According to r2SCAN+U+rVV10, K2CdNiCl6 in R-3m has a net magnetic moment of 0.0 μB per atom.
At the r2SCAN+rVV10 level, K3AgMgCl6 in R-3m shows an energy above hull of 72 meV/atom, a cohesive energy of 3.35 eV/atom and a density of 2.48 g/cm³.
At the r2SCAN shifted to the HSE06 gap level, PuMg2H7 in P41212 shows a refractive index at long wavelengths of 2.39, an electronic permittivity of 5.73, a refractive index at 589 nm of 2.87, a birefringence at long wavelengths of 0.034, a birefringence at 589 nm of 0.013 and an onset of direct absorption at 1 per μm of 2.25 eV.
According to r²SCAN, NiPtAu in I4mm has a calculated band gap with spin-orbit coupling of 0.00 eV.
According to r²SCAN, Cs2SnAs2O6 in P-3m1 has a field gradient Vzz (Cs) of -4.98 ×10²¹ V/m², a field gradient's asymmetry (Cs) of 0.00, a quadrupole coupling size (Cs) of 0.413 MHz, a highest NQR line (Cs) of 0.089 MHz, a field gradient Vzz (Sn) of 0.93 ×10²¹ V/m² and a field gradient's asymmetry (Sn) of 0.00.
According to r²SCAN, SrCuIrO5 in C2/c has a nearest neighbours (Cu–O) of 1.86 Å, a nearest neighbours (Ir–O) of 1.91 Å and a nearest neighbours (Sr–O) of 2.50 Å.
At the r²SCAN level, SrMg2Au2In in P-3m1 shows an absorption of a small sphere in water (400 to 700 nm) of 14 μm²/μm³ and an absorption of a small sphere in water (700 to 1350 nm) of 5.2 μm²/μm³.
At the r²SCAN level, NaVTcS3 in P-1 shows a nearest neighbours (Tc–S) of 2.31 Å, a nearest neighbours (V–S) of 2.38 Å and a nearest neighbours (Na–S) of 2.80 Å.
According to r²SCAN, Y2FeRh2Ir2B4 in Fmmm has a states at Fermi level with spin-orbit coupling of 0.18 per eV per atom and a cohesive energy with spin-orbit coupling of 6.23 eV/atom.
At the r²SCAN level, Sc3IrO in Cmcm shows an electrons per atom (filled shells, Sc 3d) of 1.8, a band centre from the Fermi level (filled shells, Sc 3d) of -2.33 eV, an electrons per atom (filled shells, Ir 5d) of 8.1, a band centre from the Fermi level (filled shells, Ir 5d) of -3.05 eV, an electrons per atom (filled shells, O 2p) of 5.0 and a band centre from the Fermi level (filled shells, O 2p) of -6.27 eV.
According to r²SCAN, NbMnNi14 in P4/mmm has a states at the Fermi level per eV per atom of its element (Nb 4d) of 0.57, a states at the Fermi level per eV per atom of its element (Mn 3d) of 0.36 and a states at the Fermi level per eV per atom of its element (Ni 3d) of 1.10.
According to r2SCAN+U+rVV10, MnInGaBr4 in P21/m has a volume of 32 Å³ per atom.
According to r2SCAN+U+rVV10, K3InCr2Cl9 in P-3m1 has a states at the Fermi level of 0.079 per eV per atom.
According to r2SCAN+U, Cs2KCu2F7 in I4/mmm has a largest spin moment within a sphere of 0.80 μB.
At the r²SCAN level, Hf4PdGa in I422 shows a unscreened plasma energy of free electrons of 3.04 eV, a least unscreened plasma energy over polarisations of 2.15 eV, a lowest plasmon of 16.14 eV, a plasmonic quality −ε1/ε2 at 633 nm of 0.51, a sunlight absorbed by an opaque piece of 37 % and a daylight through a 10 nm film of 31 %.
According to r²SCAN, Ti3Fe2Co in P4/mmm has an interband ε2 (0.5 eV) of 31, an interband ε2 (0.75 eV) of 19, an interband ε2 (1 eV) of 19, an interband ε2 (1.25 eV) of 19, an interband ε2 (1.5 eV) of 22 and an interband ε2 (2 eV) of 27.